Calculated properties

| crystal | symmetry | theory | remark | result |
|---|---|---|---|---|
| Tl2HCl3 | P-1 | HSE | - | calculated smallest valence-to-conduction band separation at the same k-point 4.29 eV; calculated E_g^SOC 4.02 eV; calculated E_g^dir (with SOC) 4.06 eV |
| AgSb2F11 | I4/mcm, no. 140 | HSE | - | calculated smallest valence-to-conduction band separation at the same k-point 3.79 eV; calculated E_g^SOC 3.51 eV; calculated E_g^dir (with SOC) 3.57 eV |
| MgSiAsP | I212121 | GW (G₀W₀@r2SCAN) | - | calculated smallest valence-to-conduction band separation at the same k-point 2.24 eV; quasiparticle weight at the valence band maximum 0.77; quasiparticle renormalization factor Z at the CBM 0.79; calculated E_g^SOC 2.22 eV; calculated E_g^dir (with SOC) 2.22 eV |
| C24H16Cd2N14O6 | P-1, no. 2 | HSE | - | calculated smallest valence-to-conduction band separation at the same k-point 2.98 eV; calculated E_g^SOC 2.95 eV |
| CsInP2Se7 | C2 | HSE | - | calculated smallest valence-to-conduction band separation at the same k-point 2.24 eV; calculated E_g^SOC 2.21 eV |
| SrGdCuTeSe2 | Cmcm, no. 63 | HSE | - | calculated smallest valence-to-conduction band separation at the same k-point 1.67 eV; calculated E_g^SOC 1.48 eV |
| BaAu2GeTe4 | I222 | HSE | - | calculated smallest valence-to-conduction band separation at the same k-point 0.06 eV; calculated E_g^SOC 0.07 eV; calculated E_g^dir (with SOC) 0.07 eV |
| potassium ruthenium tungsten oxide (K2RuW3O12) | R-3m, no. 166 | r²SCAN | - | calculated smallest valence-to-conduction band separation at the same k-point 0.41 eV; calculated E_g^SOC 0.16 eV |
| francium potassium silver arsenide (FrK2Ag3As2) | R-3m, no. 166 | HSE | - | calculated smallest valence-to-conduction band separation at the same k-point 1.52 eV; calculated E_g^SOC 1.41 eV; calculated E_g^dir (with SOC) 1.41 eV |
| NaTl2SbS4 | Pmn21, no. 31 | r2SCAN+rVV10 | - | calculated smallest valence-to-conduction band separation at the same k-point 1.65 eV; calculated E_g^SOC 1.34 eV |
| C6H6CuN8O4 | P21/c | HSE | - | calculated smallest valence-to-conduction band separation at the same k-point 4.63 eV |
| Nd2MgRuO6 | P21/c | HSE | 4f levels left out | calculated smallest valence-to-conduction band separation at the same k-point 1.92 eV |